First-principles data

An In atom (bonded to 5 O; 3.91 Å from the defect) at an O vacancy holding one H (charge +1; as H on metal; the missing O was bonded to 4 In; nearest metals In at 2.1 Å, In at 2.2 Å, In at 2.2 Å, In at 2.4 Å and Zn at 3.5 Å) in amorphous In-Zn oxide (In:Zn = 1:1) was studied in r²SCAN (remark: not checked against measurements; a learned potential made the glass; without the cell's charged background, about 0.2 eV higher per unit of positive charge; with the core hole its sign may differ), where its In 1s binding energy shift without final-state effects, relative to the In average in the defect-free film equals 0.07 eV and its initial-state In 1s core-level shift (CLS) from the same atom's binding energy in the pristine structure equals 0.00 eV.

A surface Ru atom (bonded to 9 Ru, and to Ru of the adsorbate; level with the adsorbate-free surface's top heavy atom; one of 2 alike) beside reacted RuCp2 (split into C10H9Ru (on Ru) and H (on Ru)) on clean Ru(0001) (areal coverage of 0.99 per square nanometer) was studied in PBEsol ΔSCF on r2SCAN+rVV10 geometries (remark: its lab check passed, but had no case like this; other products may be lower), where its binding energy E_b of the ruthenium 3d5/2 level with respect to the Fermi energy after calibration to one experimental line equals 279.72 eV and its ΔE_B(Ru 3d5/2) relative to the substrate line equals -0.27 eV.

Within B2GP-PLYP-D3(BJ)//ωB97X-D3(BJ), the reaction TaCl4I(g) + e⁻ → TaCl3I⁻(g) + Cl(g) (remark: not checked against measurements) is found to have a thermodynamic threshold (T = 0 K) of 1.79 eV.

the gas-phase dissociative ionization e⁻ + ZrF2(OH) → ZrF(OH) + F⁺ + 2 e⁻ was studied in B2GP-PLYP-D3(BJ)//ωB97X-D3(BJ) (remark: not checked against measurements; a ground state's spin is unsure), where its thermodynamic threshold (T = 0 K) equals 24.32 eV.

Within transition-state theory on HSE06-D3(BJ)//r2SCAN+rVV10, the reaction MoO2(acac)2 → MoO2(acac)* + acac* (MoO2(acac)2 = bis(acetylacetonato)dioxomolybdenum) on a-TiO2 (4.1 OH/nm²) (1.46 nm² supercell, gas pressure 10 Pa) (remark: r2SCAN+rVV10 missed its lab check on sticking probabilities; a higher saddle may lie on the way; a lower, reacted state exists; an unconfirmed saddle; an upper limit; crowded by its periodic images; one patch of a glass that a learned potential made; the product can fall back, so it assumes a further step that takes 1 s) is found to have a base-10 logarithm of the per-site net rate in s⁻¹ at 150 °C, assuming no competing reactions of 2.2, a base-10 logarithm of the per-site net rate in s⁻¹ at 250 °C, assuming no competing reactions of 1.6, a base-10 logarithm of the per-site net rate in s⁻¹ at 350 °C, assuming no competing reactions of -0.4 and a base-10 logarithm of the per-site net rate in s⁻¹ at 450 °C, assuming no competing reactions of -2.8.

Within r2SCAN+rVV10, the reaction HfI4 → HfI3* + I* at a full inhibitor layer of bis(dimethylamino)dimethylsilane (bound by SiMe2(NMe2)2 → SiC4H12N* + C2H6N*; 1.3 per nm²) on clean W(110) (1.48 nm² of surface per supercell) (remark: the inhibitors move aside, over an unknown barrier) is found to have a reacting Hf-I distance at the transition state of 4.01 Å, a reacting Hf-W distance at the transition state of 2.79 Å and a reacting I-W distance at the transition state of 2.92 Å.

Within r2SCAN+rVV10, one Bi adatom on a free-standing one-layer h-BN sheet with a single B vacancy whose 3 rim atoms are O in place of the host atoms (initial adsorption site, periodic layer of 71 atoms per supercell) is found to have an E_HOMO vs. vacuum level on the side with the atom of -5.14 eV and an E_LUMO vs. vacuum level on the side with the atom of -2.69 eV.

Within PBE0-D3(BJ)//ωB97X-D3(BJ), the gas-phase dissociative ionization e⁻ + BMe2(CH2tBu) → BMe2⁺ + CH2tBu + 2 e⁻ (remark: not checked against measurements) is found to have a thermodynamic threshold (T = 0 K) of 10.16 eV.

Cu-site Al at the (111) ESF in Cu [Fm-3m] was studied in RPBE on r2SCAN geometries (remark: not checked against measurements), where its E_seg at the site nearest the fault plane, negative for binding equals -0.032 eV and its segregation energy at the lowest-energy site near the fault (negative = bound) equals -0.040 eV.

O-doped Σ19 (116)[1-10] symmetric tilt grain boundary in bcc Mo (minimum-energy interstitial configuration, one solute per 0.61 nm²) was studied in r²SCAN (remark: this method missed its lab check), where its energy change on moving the solute from an interstitial site in bulk Mo to the segregation site equals -2.74 eV.

One NH3 molecule in amorphous silicon nitride with 20 at.% incorporated H (SiN:H, simulated as Si44N62H26) (single-cell bottleneck in a ring containing 8 silicon and 8 nitrogen atoms, center-to-nearest-atom distance 1.26 Å in the pristine glass, closest approach 1.48 Å between H and N) was studied in transition-state theory on r2SCAN+rVV10 (remark: not checked against measurements; the glass is a bond-switching model; for the intact gas, which may also react with the glass; uncertain by an order of magnitude or more; a real film may be far more permeable), where its decadic logarithm of the gas permeability coefficient in mol·m⁻¹·s⁻¹·Pa⁻¹ for that cell at infinite dilution and 200 °C equals -36.0 and its decadic logarithm of the gas permeability coefficient in mol·m⁻¹·s⁻¹·Pa⁻¹ for that cell at infinite dilution and 400 °C equals -30.2.

Within HSE06 on r2SCAN+rVV10 geometries, HfO2:(Lu,Ta) in the polar Pca2₁ phase, on 3.12% and 3.12% of cation sites respectively (cell relaxed to zero stress, single Hf30LuTaO64 SQS, all units switched together through Pbcm, oxygen penetrating the cation planes) (remark: not checked against measurements) is found to have a ferroelectric switching barrier of 196.4 meV per formula unit.

Within HISS, an In dangling bond (backed by two P and one O) with added H near the interface of Al2O3 on In-terminated InP(001) (0.4 Å into the InP from interface 1, the upper cation-terminated (001) face of InP against Al2O3) (remark: one site in one model; includes a wider rearrangement of the stack; a lower structure may be missing; not checked against measurements) is found to have a H binding energy E_b (free-atom reference, E_F at the InP VBM, positive = bound) of 1.36 eV and an E_b vs. free H atom (E_F = E_v + E_g/2 in InP, > 0 if bound) of 2.21 eV.

an isolated pair of neutral S and Kr atoms (lowest electronic state found, positive if the Kr end is positive) was studied in scalar-relativistic r2SCAN, where its dipole moment at a separation of 1.8 Å equals 3.38 D, its dipole moment at a separation of 2 Å equals 3.47 D, its dipole moment at a separation of 2.2 Å equals 3.34 D, its dipole moment at a separation of 2.4 Å equals 1.69 D, its dipole moment at a separation of 2.6 Å equals 1.31 D and its dipole moment at a separation of 2.8 Å equals 0.95 D.

the protonolysis reaction RhCl(CO)2 + HN(CH3)2 → Rh(N(CH3)2)(CO)2 + HCl in the gas phase was studied in PW6B95-D3(BJ)//ωB97X-D3(BJ) (remark: the same calculation in ωB97M-V missed its lab check on transition metals' reaction enthalpies), where its enthalpy of reaction at 298 K equals 67.5 kJ/mol.

Within harmonic transition-state theory on rev-vdW-DF2, C2H5* → C2H4* + H* on Co(0001) (remark: this method missed its lab check on barriers) is found to have a lg(k_fwd/s⁻¹) at 200 °C of 11.8, a lg(k_fwd/s⁻¹) at 300 °C of 11.9, a lg(k_fwd/s⁻¹) at 400 °C of 12.1 and a 300 °C reverse rate constant per site at unit coverages, log10(k/s⁻¹) of 8.4.

Within r2SCAN+rVV10, a free-standing (100) slab of antipolar orthorhombic (Pbca) ZrO2 with 6 cation layers (indexing cell 10.1 Å × 5.3 Å × 5.1 Å, O-to-NH substitution density of 2 per 27 Å² per side) (remark: not checked against measurements; sensitive to the arrangement of H) is found to have a magnitude of the vacuum-level step across the film of 0.00 eV and an ionisation energy change ΔIE from the bare film (bulk band-edge reference, two-face average) of -1.47 eV.

t-phase HfO2 (space group P42/nmc) with 6.25 cation% Si (coherent with the (001) plane of the polar phase at -1% biaxial strain, in its own most stable orientation, one SQS supercell (Hf30Si2O64)) was studied in r2SCAN+rVV10 (remark: this method missed its lab check; the tetragonal cell is distorted, and is tetragonal only on average), where its direction-averaged clamped-strain static permittivity equals 29.9, its strain-clamped static relative permittivity normal to the film, fourfold axis perpendicular to the film normal equals 32.9, its smallest principal value of ε_r^S (static) equals 18.8, its middle principal static relative permittivity at fixed strain equals 32.5 and its largest principal static dielectric constant at fixed strain equals 38.5.

splitting of chemisorbed CH3Br into adsorbed CH3 and a bromine adatom on Si-terminated WSi2(112) with the tetragonal structure was studied in r2SCAN+rVV10//rev-vdW-DF2 (remark: the same calculation in rev-vdW-DF2 missed its lab check), where its forward activation barrier from the adsorbed reactant equals 0.57 eV and its transition-state level on the energy profile, with the gas-phase reactant as zero equals 0.08 eV.

the decomposition of chemisorbed or physisorbed C2H6 to surface-bound C2H5 and H on Si/Ti-terminated Ti5Si3(0001) was studied in rev-vdW-DF2 (remark: this method missed its lab check; the program warned about an electronic state), where its forward activation barrier from the adsorbed reactant equals 0.31 eV and its transition-state level on the energy profile, with the gas-phase reactant as zero equals -0.06 eV.

Within r2SCAN+rVV10, the band of the antisymmetric Si-H stretch of SiH3 bonded to Si (4 modes per cell) at the reacting site after the step Si2H6(g) → SiH3* + SiH3* (at the two atoms of one dimer (bare Si and bare Si)) on otherwise H-passivated Si(001)-(2×1) surface (computational cell 2.4 nm² in area) (remark: the product may have lower forms) is found to have a mean harmonic wavenumber weighted by IR intensity of 2210 cm^-1, a ν_anh (Morse estimate) of 2133 cm^-1 and a harmonic wavenumber with deuterium substituted for hydrogen of 1597 cm^-1.

Within optB88-vdW//rev-vdW-DF2, the reaction CN* → C* + N* on Ru/Si-terminated CsCl-type RuSi(110) (remark: not checked against measurements) is found to have a ΔE_r (each adsorbed species calculated separately) of 0.33 eV.

Within r2SCAN on r2SCAN+rVV10 geometries, N-doped 2H-MoSe2 (P63/mmc) with 2.08% of Se sites substituted (6.7×10²⁰ cm⁻³) (bulk layered host at its undoped r2SCAN+rVV10 lattice constants, regularly spaced neutral dopants, without spin-orbit effects) (remark: not checked against measurements; its carriers are neither clearly free nor bound; the valence band edge is ill-defined) is found to have a dopant-induced shift ΔE of the lowest-lying sublevel of the minority-spin valence-band edge of -0.394 eV, a lowest E_v sublevel spectral weight (minority spin) of 31 %, a shift due to doping of the second-lowest minority-spin level arising from the splitting of the valence band maximum (VBM) of 0.245 eV and a host VBM character of the second-lowest VBM-derived minority-spin level of 64 %.

Gd-doped wurtzite Al0.67Sc0.33N with Gd on 12.5% of cation sites (unstressed, disorder represented by a single Al26Sc16Gd6N48 quasirandom cell) was studied in r2SCAN+rVV10, where its (Z*_11 + Z*_22)/2 of Al, mean, with axis 3 along c equals 2.69 e, its mean transverse (Born) effective charge Z*_T of Al for displacement and polarization along c equals 2.74 e, its (Z*_11 + Z*_22)/2 of Sc, mean, with axis 3 along c equals 3.04 e, its mean transverse (Born) effective charge Z*_T of Sc for displacement and polarization along c equals 3.34 e, its (Z*_11 + Z*_22)/2 of Gd, mean, with axis 3 along c equals 3.17 e and its mean transverse (Born) effective charge Z*_T of Gd for displacement and polarization along c equals 3.43 e.

Within ωB97M-V//r2SCAN+rVV10, HfCl4 adsorbed on a full inhibitor layer of bis(dimethylamino)dimethylsilane (bound by SiMe2(NMe2)2 + H* → SiC4H12N* + C2H7N; 0.7 per nm²) on methylated a-SiO2 slab modeling SiOCH, bearing 2.8 Si-CH3 groups and 1.4 OH groups per nm² (1.45 nm² of surface per supercell) (remark: not checked against measurements; one patch of a glass that a learned potential made; the slab may have a lower form) is found to have an E_ads of the molecule (negative = bound) of -0.54 eV.

Within HSE06//r2SCAN+rVV10, the reaction HF(g) → HF(surface, split or whole) on rearranged form of amorphous Si3N4 with NH2 and NH, after adsorbing 0.9 HF per nm² (1.16 nm² cell) (remark: not checked against measurements; a rebuilt layer, which a real surface needn't reach; its edge-sharing tetrahedra may be unusually reactive; one patch of a glass that a learned potential made) is found to have an avg. reaction energy, zero to current coverage of -2.61 eV.

Within PBE0-D3(BJ), gaseous Ti(NiPr2)(OMe)3 is found to have a Ti-N internuclear separation (center-ligand) of 1.883 Å, a r_min(Ti–O), centre to ligand of 1.790 Å, a maximum centre–ligand Ti–O bond distance of 1.801 Å, an IAO atomic charge at the Ti centre of 1.45 e and a QTAIM atomic charge q(Ti) at the central atom of 2.26 e.

Within RPBE + Boltzmann transport with electron-phonon scattering, CrB-type SrSi [Cmcm] (axes c < a < b) (remark: the same calculation in r2SCAN missed its lab check) is found to have an a-axis phonon-limited resistivity at 295 K of 50.3 μΩ-cm, a b-axis phonon-limited resistivity at 295 K of 91.1 μΩ-cm, a ρ_c(295 K), phonon-limited of 24.4 μΩ-cm, a phonon-limited electrical resistivity at 295 K from the direction-averaged conductivity of 41.8 μΩ-cm and an electron mean free path λ at 295 K, from the ρλ product and the phonon-limited resistivity of 8.74 nm.

A Ga atom (bonded to 5 O; 3.91 Å from the defect) at an O vacancy holding one H (charge -1; as H on metal; the missing O was bonded to 2 In and 1 Ga; nearest metals In at 1.4 Å, In at 2.1 Å, Ga at 2.7 Å, Ga at 3.2 Å and Zn at 3.2 Å) in low-density amorphous InGaZnO4 (5.53 g/cm³) was studied in HSE06 on r2SCAN geometries (remark: such values missed their lab check; a learned potential made the glass; it may ionize in a larger cell; metals trap two of the electrons, and in HSE06 such forms are almost never as stable as charge +1; the sign means little, as η is near 1), where its gallium-71 quadrupolar coupling C_Q equals 21.4 MHz.

Within LAK on r2SCAN geometries, an H on metal at an O vacancy holding two H (charge 0) in In2O3 in the amorphous state (remark: such values missed their lab check, which had only other elements; a learned potential made the glass; some sites aren't minima in HSE06; some sites include a lasting rearrangement of the glass) is found to have a ²H C_Q magnitude (mean of 8 sites) of 0.055 MHz, a smallest absolute ²H quadrupole coupling constant C_Q among 8 sites of 0.047 MHz, a ²H nuclear quadrupole coupling constant C_Q (absolute value, maximum over 8 sites) of 0.071 MHz and a standard deviation (1σ) of the magnitude of the ²H quadrupolar coupling constant C_Q over 8 sites of 0.008 MHz.

A N self-interstitial (N_{i}) in GaN (gallium nitride) (charge-state-specific ground-state geometry) was studied in HSE06 (remark: not checked against measurements), where its (0/-1) charge transition level above the VBM at -1.5% hydrostatic volume change equals 2.606 eV, its (0/-1) charge transition level above the VBM at +1.5% hydrostatic volume change equals 2.588 eV, its Fermi level above E_V at which the stable charge state changes between 0 and -1, with -2% biaxial strain in the (001) plane equals 2.560 eV, its Fermi level above E_V at which the stable charge state changes between 0 and -1, with +2% biaxial strain in the (001) plane equals 2.483 eV, its thermodynamic transition level (0/-1) relative to the valence band maximum, uniaxial stress along [100] giving -1% strain, energetically preferred orientation equals 2.542 eV and its thermodynamic transition level (0/-1) relative to the valence band maximum, uniaxial stress along [100] giving +1% strain, energetically preferred orientation equals 2.565 eV.

Within transition-state theory on r2SCAN+rVV10, the reaction [C5H6O2]H* + Hf(NMe2)4 → [C5H6O2]Hf(NMe2)3* + HNMe2 (Hf(NMe2)4 = tetrakis(dimethylamido)hafnium) at a full inhibitor layer of acetylacetone (enol) (bound by Hacac → C5H7O2* + ½ H2; 2.4 per nm²) on clean Pt(111) (1.67 nm² supercell, gas pressure 10 Pa) (remark: not checked against measurements; with estimated vibrations) is found to have an Arrhenius activation energy of the reaction from the adsorbed state at 250 °C of 0.12 eV, a log10(ν / s⁻¹) of the reaction out of the adsorbed state at 250 °C of 13.1, a log k (base 10, k in s⁻¹) for the surface reaction from the adsorbed state at 250 °C of 11.9, a log10 of the reverse rate constant in s⁻¹ at 250 °C of -2.5, a −k_B d ln k_des/d(1/T) of the gaseous product at 250 °C of 0.78 eV and a log10(ν_des / s⁻¹) of the gaseous product at 250 °C of 17.5.